GGA-PBEsol run on Sr2CeAu6Ge6 [Fmmm] finished: calculated band gap = 0.00 eV
PBEsol+D3 run on Cu₂InGaSe₂Te₂ (100) surface [C2], 11.8 Å thick layer finished: calculated band gap = 0.94 eV
HSEsol run on niobium (111) surface [Fd3̄m], 11.0 Å thick layer finished: calculated band gap = 0.00 eV [experiment: bulk Nb (phase not stated): band gap = 0 eV (a metal, no gap)]
MS1 run on TaCuZn₂ (110) surface [P4/mmm], 5.9 Å thick layer finished: calculated band gap = 0.00 eV
HSE run on VWAsP (010) surface [Pmn2₁], 5.7 Å thick layer finished: calculated band gap = 0.00 eV
LDA run on La₂Ir₂ZnPd [C2/m] finished: calculated band gap = 0.00 eV
GGA-PBEsol run on ZrIr₆Al₅ [Cmmm] finished: calculated band gap = 0.00 eV
TASK run on HfTeSe₄ [C2/m], freestanding sheet, layer count 1 finished: calculated band gap = 1.60 eV
GGA-PBEsol run on Cs₂ScCoBr₆ [P3̄m1] finished: calculated band gap = 0.82 eV
r2SCAN+SOC run on CuIn (100) surface [I4/m], 14.1 Å thick layer finished: calculated band gap = 0.00 eV
v2-sregTM run on BaCo2Si2 [I4/mmm], (101) surface, 11.1 Å film finished: calculated band gap = 0.00 eV
vdW-DF2 run on TiMn₂Sb (110) surface [Fm3̄m], 4.2 Å thick layer (remark: doubtful) finished: calculated band gap = 0.00 eV
HSE run on Sc₆TaO₁₂ (101̄1) surface [R3̄], 11.8 Å thick layer finished: calculated band gap = 0.00 eV
rMS-RPBEl run on La₂NiGaSi₂ (010) surface [Imm2], 8.4 Å thick layer finished: calculated band gap = 0.00 eV
r2SCAN+D3(BJ) run on In₂PSb (110) surface [I4̄2d], 6.6 Å thick layer finished: calculated band gap = 0.56 eV
HSE run on tetragonal yttrium disilicide (110) surface, 11.1 Å thick layer finished: calculated band gap = 0.00 eV [experiment: bulk YSi2 (phase not stated): band gap = 0 eV (metallic, no gap)]
DD-RSH-CAM run on RbAgAu₂Se₂ [C2/m] finished: calculated band gap = 3.24 eV
r2SCAN+SOC run on PdCu₂Sn₂ (112̄0) surface [P6̄m2], 8.8 Å thick layer finished: calculated band gap = 0.00 eV
HSE run on SrInP (100) surface [Pnma], 7.4 Å thick layer finished: calculated band gap = 0.00 eV
HSE run on SrAg₂Zn₂ (100) surface [P4/nmm], 8.9 Å thick layer finished: calculated band gap = 0.00 eV
HSE run on AlB2-type scandium diboride (101̄1) surface, 12.8 Å thick layer finished: calculated band gap = 0.00 eV [experiment: bulk ScB2 (P6/mmm): band gap = 0 eV (a metal, no gap)]
r²SCAN run on FeCo₂Ni₂ (112̄0) surface [R3m], 3.7 Å thick layer finished: calculated band gap = 0.00 eV
GGA-PBEsol run on Zr₃Ti₂N₅ (110) surface [I4/mmm], 8.9 Å thick layer finished: calculated band gap = 0.00 eV
HISS run on FeCo3 [R-3m], (11-20) surface, 7.4 Å film finished: calculated band gap = 0.00 eV